| Compound | Theory | Minimum Mo(ads)-Mo(surf) bond distance [Å] | d_min(Br–Mo), adsorbate Br to surface Mo [Å] | d_min(O–Mo), adsorbate O to surface Mo [Å] | d_Mo–Br of the adsorbed species [Å] | d_Mo–O of the adsorbed species [Å] |
|---|---|---|---|---|---|---|
| MoO2Br adsorbed on the Mo (111) facet | rev-vdW-DF2 | 2.49 | 2.53 | 2.02 | 2.75 | 2.00 |